First-principles data

According to r²SCAN+rVV10, Ca$_{2}$Bi$_{2}$Se$_{5}$ in P-3m1 has a crystallographic density D$_{x}$ of 5.94 g cm⁻³, a signed distance to the hull of all other phases (positive above) of 15 meV atom⁻¹ and an atomization energy per atom of 3.83 eV per atom. According to r²SCAN+rVV10, La$_{2}$Te$_{2}$S in Pnma has a crystallographic density D$_{x}$ of 6.10 g cm⁻³, a signed distance to the hull of all other phases (positive above) of 14 meV atom⁻¹ and an atomization energy per atom of 5.41 eV per atom. According to r²SCAN+rVV10, aluminium monotelluride in P-3m1 has a crystallographic density D$_{x}$ of 4.08 g cm⁻³, a signed distance to the hull of all other phases (positive above) of 6 meV atom⁻¹ and an atomization energy per atom of 3.56 eV per atom. At the r2SCAN level, TiHCl in R-3m shows a crystallographic density D$_{x}$ of 3.21 g cm⁻³, a signed distance to the hull of all other phases (positive above) of 49 meV atom⁻¹ and an atomization energy per atom of 3.90 eV per atom. At the r2SCAN level, CsV3O8 in P21/m shows a crystallographic density D$_{x}$ of 3.88 g cm⁻³, a signed distance to the hull of all other phases (positive above) of -19 meV atom⁻¹ and an atomization energy per atom of 5.64 eV per atom. At the r²SCAN+rVV10 level, Cu$_{2}$HgSnS$_{4}$ in I-4 shows a crystallographic density D$_{x}$ of 5.67 g cm⁻³, a signed distance to the hull of all other phases (positive above) of 14 meV atom⁻¹, an atomization energy per atom of 3.48 eV per atom and an electronic density of states at the Fermi level N(E$_{F}$) of 0.00 per eV per atom. As measured, Cu2HgSnS4 (stannite, I-42m) has a density of 5.646 g/cm³ (300 K, X-ray). At the r2SCAN level, CoPt3Si4 in P21/m (no spin) shows a crystallographic density D$_{x}$ of 11.11 g cm⁻³, an atomization energy per atom of 5.69 eV per atom and an electronic density of states at the Fermi level N(E$_{F}$) of 0.259 per eV per atom. According to r2SCAN, NbPd$_{6}$Au$_{5}$ in Cmmm has a crystallographic density D$_{x}$ of 14.76 g cm⁻³, a signed distance to the hull of all other phases (positive above) of -6 meV atom⁻¹, an atomization energy per atom of 4.25 eV per atom and an electronic density of states at the Fermi level N(E$_{F}$) of 0.31 per eV per atom. According to r2SCAN, Fe3Ir4 in I4/mmm has a crystallographic density D$_{x}$ of 16.60 g cm⁻³, a signed distance to the hull of all other phases (positive above) of 140 meV atom⁻¹, an atomization energy per atom of 6.11 eV per atom and an electronic density of states at the Fermi level N(E$_{F}$) of 0.84 per eV per atom. At the r2SCAN level, K$_{2}$Na$_{2}$Gd$_{4}$Nb$_{2}$O$_{13}$ in C2/c shows a crystallographic density D$_{x}$ of 5.64 g cm⁻³, a signed distance to the hull of all other phases (positive above) of -7 meV atom⁻¹ and an atomization energy per atom of 6.12 eV per atom. At the PBEsol level, chalcopyrite CuBSe2 in I-42d shows a crystallographic density D$_{x}$ of 5.83 g cm⁻³ and a signed distance to the hull of all other phases (positive above) of 32 meV atom⁻¹. According to r2SCAN, β-lithium metagallate has a crystallographic density D$_{x}$ of 4.21 g cm⁻³, a signed distance to the hull of all other phases (positive above) of -87 meV atom⁻¹ and an atomization energy per atom of 4.74 eV per atom. When LiGaO2 (Pna21) is measured, the density is 4.19 g/cm³ (orthorhombic, class 2mm). According to r²SCANh, LaTi$_{7}$O$_{16}$ in Immm has a crystallographic density D$_{x}$ of 4.55 g cm⁻³ and a signed distance to the hull of all other phases (positive above) of 162 meV atom⁻¹. At the rev-vdW-DF2 level, CdAsI in Cmcm shows a crystallographic density D$_{x}$ of 5.10 g cm⁻³, a signed distance to the hull of all other phases (positive above) of 72 meV atom⁻¹ and an electronic density of states at the Fermi level N(E$_{F}$) of 0.19 per eV per atom. According to r²SCAN+rVV10, ZrSI in Cmcm has a crystallographic density D$_{x}$ of 4.60 g cm⁻³, a signed distance to the hull of all other phases (positive above) of 21 meV atom⁻¹, an atomization energy per atom of 5.03 eV per atom and an electronic density of states at the Fermi level N(E$_{F}$) of 0.34 per eV per atom. According to r²SCAN+rVV10, Dy$_{2}$ZnS$_{4}$ in Pnma has a crystallographic density D$_{x}$ of 5.23 g cm⁻³ and a signed distance to the hull of all other phases (positive above) of 32 meV atom⁻¹. According to r2SCAN, Hf2InC MAX phase in P63/mmc (no spin) has a crystallographic density D$_{x}$ of 11.44 g cm⁻³, an atomization energy per atom of 6.55 eV per atom and an electronic density of states at the Fermi level N(E$_{F}$) of 0.231 per eV per atom. As measured, Hf2InC (P63/mmc) has a density of 11.57 g/cm³ (theoretical density from lattice parameters). According to r2SCAN, TaAu8 in I4/mmm has a crystallographic density D$_{x}$ of 18.23 g cm⁻³, a signed distance to the hull of all other phases (positive above) of 78 meV atom⁻¹, an atomization energy per atom of 3.88 eV per atom and an electronic density of states at the Fermi level N(E$_{F}$) of 0.39 per eV per atom. According to PBE0, MnGa$_{7}$Ta$_{8}$F$_{48}$ in P1 has a crystallographic density D$_{x}$ of 3.77 g cm⁻³ and a signed distance to the hull of all other phases (positive above) of 26 meV atom⁻¹. At the r2SCAN level, MnRhAl$_{2}$ in P4/mmm shows a crystallographic density D$_{x}$ of 6.56 g cm⁻³, a signed distance to the hull of all other phases (positive above) of 35 meV atom⁻¹, an atomization energy per atom of 4.67 eV per atom and an electronic density of states at the Fermi level N(E$_{F}$) of 0.32 per eV per atom. According to r2SCAN, CaTi(BO$_{3}$)$_{2}$ in R-3 has a crystallographic density D$_{x}$ of 3.27 g cm⁻³, a signed distance to the hull of all other phases (positive above) of 7 meV atom⁻¹ and an atomization energy per atom of 6.66 eV per atom. At the r2SCAN level, Sr2LaGaO5 in Pna21 shows a crystallographic density D$_{x}$ of 5.69 g cm⁻³, a signed distance to the hull of all other phases (positive above) of -7 meV atom⁻¹ and an atomization energy per atom of 5.72 eV per atom. According to r2SCAN, Pd2SnSb in P-6m2 has a crystallographic density D$_{x}$ of 9.25 g cm⁻³, a signed distance to the hull of all other phases (positive above) of -5 meV atom⁻¹, an atomization energy per atom of 3.95 eV per atom and an electronic density of states at the Fermi level N(E$_{F}$) of 0.35 per eV per atom. According to r2SCAN, Pb$_{3}$GeO$_{5}$ in P2$_{1}$ has a crystallographic density D$_{x}$ of 8.25 g cm⁻³, a signed distance to the hull of all other phases (positive above) of -3 meV atom⁻¹ and an atomization energy per atom of 4.39 eV per atom. According to HSE06, Ba$_{17}$HgCr$_{12}$S$_{36}$ in P1 has a crystallographic density D$_{x}$ of 4.56 g cm⁻³ and a signed distance to the hull of all other phases (positive above) of 58 meV atom⁻¹. According to r2SCAN, NaCuSe$_{2}$ in P2$_{1}$/c has a crystallographic density D$_{x}$ of 4.32 g cm⁻³, a signed distance to the hull of all other phases (positive above) of 83 meV atom⁻¹ and an atomization energy per atom of 3.04 eV per atom. According to r²SCAN+U, Cu$_{16}$ScIn$_{7}$O$_{32}$ in C2 has a crystallographic density D$_{x}$ of 6.86 g cm⁻³ and a signed distance to the hull of all other phases (positive above) of 32 meV atom⁻¹. At the r2SCAN level, ordered Sr$_{0.5}$Ca$_{0.5}$UO$_{4}$ in R-3m shows a crystallographic density D$_{x}$ of 7.66 g cm⁻³, a signed distance to the hull of all other phases (positive above) of 1 meV atom⁻¹ and an atomization energy per atom of 6.59 eV per atom. According to PBEsol, La$_{4}$Mg$_{7}$Ge$_{6}$ in C2/m has a crystallographic density D$_{x}$ of 4.89 g cm⁻³, a signed distance to the hull of all other phases (positive above) of -16 meV atom⁻¹ and an electronic density of states at the Fermi level N(E$_{F}$) of 0.49 per eV per atom. According to r²SCAN+U, GeV$_{3}$O$_{9}$ in Cc has a crystallographic density D$_{x}$ of 3.24 g cm⁻³ and a signed distance to the hull of all other phases (positive above) of 54 meV atom⁻¹. According to MS2, Y$_{3}$Zn$_{7}$Ga$_{4}$ in C2/m has a crystallographic density D$_{x}$ of 6.84 g cm⁻³ and an electronic density of states at the Fermi level N(E$_{F}$) of 0.28 per eV per atom. At the r2SCAN level, IrZn$_{7}$Ge$_{8}$As$_{12}$P$_{4}$ in P1 shows a crystallographic density D$_{x}$ of 5.35 g cm⁻³, a signed distance to the hull of all other phases (positive above) of 89 meV atom⁻¹, an atomization energy per atom of 3.21 eV per atom and an electronic density of states at the Fermi level N(E$_{F}$) of 0.18 per eV per atom.